| Compound | Symmetry | Theory | Formation energy [eV per atom] |
|---|---|---|---|
| LiAgCuCl4 | Imma | r2SCAN+U | -1.05 |